At the MACE-MPA-0 (machine-learned potential) level, ScCuTe2 (R3m) shows a lowest optical phonon at the zone centre (negative if imaginary) of 66.49 cm⁻¹.
According to PBEsol, ScBiSe3 (P21/m) has a formation energy of -1.0 eV/atom.
At the MS-PBEl level, hexagonal-diamond Ge (biaxial ε∥ = +2.4%, (0001) plane) shows an energy relative to the unstrained cell of 18.32 meV/atom and a mean in-plane stress, positive in tension of 4.850 GPa.
According to HSE06, AgSF6 (Fm-3m) has a bulk modulus of 22 GPa.
At the PET-OMat-S (machine-learned potential) level, Ba2Ga3Si (Amm2) shows a volume of 28 Å³/atom.
At the HSE06 level, Cd3S2Se (Immm) (at 1.5 GPa) shows a calculated band gap of 0.7 eV.
At the HSE06 level, Hg5AuCu2 (I4/mmm) shows a calculated band gap of 0.0 eV.
At the SCAN+rVV10 level, RbNa2TaSe4 (I-42m) shows a mean electron effective mass of 1.03 m_e.
At the PBEsol level, half-Heusler NbIrSn shows a mean electron effective mass of 0.22 m_e.
At the PBEsol level, AlNbO4 (Cmmm) shows a formation energy of -2.8 eV/atom.
According to AM05, MgTiGa2 (P4/mmm) has a lowest optical phonon at the zone centre (negative if imaginary) of 150.2 cm⁻¹.
According to PBEsol, TiSi3O8 (Cmmm) has a volume of 8 Å³/atom.
According to HSE06, Ta2Se3 (P21/m) (biaxial ε∥ = +2.4%, (100) plane) has a density of states within about 0.2 eV of the Fermi level of 0.270 states/eV per atom, an energy relative to the unstrained cell of 10.34 meV/atom and a mean in-plane stress, positive in tension of 3.452 GPa.
According to r²SCAN, ordered Zn0.25Cd0.75S (P-43m) has a density of 4.629 g/cm³, a mean distance to the nearest neighbour of 2.425 Å, a lattice constant a of 5.753 Å, a mean distance from Zn to its 4 nearest neighbours of 2.356 Å and a mean distance from Cd to its 4 nearest neighbours of 2.539 Å.
At the rVV10+SOC level, MgZnTh2N4 (Pmm2) shows a hole mass (harmonic mean over directions) of 1.435 m_e, a shear modulus (Hill average) of 47.63 GPa, a Young's modulus (Hill average) of 123.6 GPa, a highest zone-centre vibration of the computed cell of 566.8 cm⁻¹, an energy of mixing from MgThN2 and ZnThN2 in the Pmmn structure of -9.437 meV/atom and a Poisson's ratio (Hill average) of 0.297.
According to HSE03, Ti2CAs (P63/mmc) has a density of states within about 0.2 eV of the Fermi level of 0.558 states/eV per atom.